TaNb2N3 [Amm2], W-on-Ta substitution, 1 in 5 by r²SCAN -> substitution energy 1.8 eV